Calculated properties

| formula | space group | method | result |
|---|---|---|---|
| C8H15FN6O4S | P-1 | r2SCAN+rVV10 | 2p orbital population per C atom (occupied states) 2.4; C 2p-band center vs. VBM (occupied states) -5.89 eV; 1s orbital population per H atom (occupied states) 0.6; H 1s-band center vs. VBM (occupied states) -6.70 eV; 2p orbital population per O atom (occupied states) 4.8; O 2p-band center vs. VBM (occupied states) -3.00 eV |
| gray As | - | r2SCAN+rVV10 | reflectance at 450 nm 52 %; reflectance at 550 nm 52 %; reflectance at 633 nm 51 %; reflectance at 650 nm 50 % |
| Ni5Pt | Amm2 | r2SCAN | Ni 3d partial density of states at the Fermi level per eV per Ni atom 1.32; Pt 5d partial density of states at the Fermi level per eV per Pt atom 0.49 |
| LiAcVN3 | Cmcm | r2SCAN | 2p orbital population per N atom (occupied states) 4.0; N 2p-band center vs. VBM (occupied states) -2.73 eV |